Calculated properties

Calculations on PtBTe3 (R-3) with r2SCAN+rVV10 yield an energy of formation of -0.23 eV per atom.